DFT results

Crystal	Space group	System	Theory	Remark	Result
Hf2AlSi2 (100) surface	Immm, no. 71	3.8 Å film	HISS	doubtful: the cells may differ in a second way, such as a distortion that only some of them made, so their differences needn't come from the stated change	work function 4.6 eV
Sr2Au3Ag	Cm, no. 8	-	r2SCAN+SOC	doubtful: it includes the strain energy of another functional's geometry	formation energy per atom -0.7 eV atom⁻¹
Mg6Ir2Ag (11-20) surface	P-3m1, no. 164	9.1 Å film	MACE-MPA-0 (machine-learned potential)	-	surface energy 1.0 J m⁻²
Nb4VIr5	P4/mmm	(101) surface, 11.2 Å film	HSE06 hybrid DFT	doubtful: it includes the strain energy of another functional's geometry	surface energy 2.9 J m⁻²